1. ZrGe2O6 [C2/c, no. 15], La incorporated on the Zr sublattice (La_Zr), 1 out of 4: PBEsol net spin moment of the cell 1 μB, largest spin moment on one atom 0.194 μB
2. orthorhombic perovskite yttrium scandate, Re incorporated on the Sc sublattice (Re_Sc), 1 out of 8: r2SCAN net spin moment of the cell 2 μB
3. Ti5Cr2C2N5 [R3m, no. 160], Pb incorporated on the Ti sublattice (Pb_Ti) (site 3 of 5), x_Pb = 20%: HSE06 net spin moment of the cell 5.443 μB, largest spin moment on one atom 2.540 μB
4. Na2SrSnI6 [R3, no. 146], Se incorporated on the I sublattice (Se_I) (site 1 of 2), 1 out of 18: r²SCAN+D3(BJ) net spin moment of the cell 1 μB, largest spin moment on one atom 0.200 μB